Simulation summary

With DFT-r2SCAN, we obtain for PdRhGeO6 [P42nm] a magnetization of 0.13 T.